DFT results

* Zn3SnPN5 [P21, monoclinic]: r²SCAN+rVV10 bulk elastic modulus 177 GPa
* Hf3SnO8 [P-1, triclinic]: r²SCAN theoretical band gap 3.9 eV
* La4InTe3 [Pm-3m, cubic]: r²SCAN+rVV10 magnetic moment per atom 0.0 Bohr magnetons per atom
* NiCu2Al3 [P-3m1], temperature: 1000: PET-MAD, by classical dynamics at 300 K α_L(300 K) from MD with a universal MLIP 18.5 ×10⁻⁶ K⁻¹
* RbCaDySe3 [P21/m, monoclinic]: r²SCAN volume 29 Å3/atom
* Bi2Ge2S5 [Pnma, orthorhombic]: r²SCAN volume 24 Å3/atom
* (010) Mg4Ti6O4N5 surface [Cmmm, orthorhombic]: r²SCAN E_vac − E_F 1.6 eV
* CaSnTe2 [Fd-3m, cubic], H_{i}: r²SCAN+rVV10, against HSE06's band edges E_f(H_i⁺, E_F = E_VBM) 1.28 eV
* ordered Mg0.75Cd0.25VF4 [Cmm2, orthorhombic]: r²SCAN+U (remark: the magnetic order is undecided) magnetic moment per atom 0.2 Bohr magnetons per atom
* (001) NiCuAu6In surface [P1, triclinic], slab: large: r²SCAN meta-GGA (r2SCAN) adsorption energy for *H -0.11 eV, meta-GGA (r2SCAN) adsorption energy for *O 0.73 eV, r²SCAN adsorption energy difference ΔE_H* − ΔE_O* -0.83 eV
* Rh2Ir2Si3Sb [P21/c, monoclinic]: r²SCAN magnetic moment per atom 0.0 Bohr magnetons per atom
* AcAs [Fm-3m], no spin: r²SCAN mass density 7.50 g cm⁻³, cohesive energy of the solid 4.98 eV per atom